Computed values

According to r2SCAN meta-GGA, an O atom (bonded to 4 In; 3.53 Å from the defect) at interstitial H (charge -1; as a hydroxyl; nearest metals Ga at 2.4 Å, Ga at 2.5 Å, Ga at 2.6 Å, Ga at 2.6 Å and In at 2.8 Å) in amorphous In-Ga oxide (In:Ga = 1:2) (remark: such values missed their lab check; a learned potential made the glass; metals trap two of the electrons, and in HSE06 such forms are almost never as stable as charge +1; includes a lasting rearrangement of the glass) has a nuclear quadrupole coupling constant C_Q of ¹⁷O of 3.35 MHz and an electric field gradient asymmetry parameter of 0.54.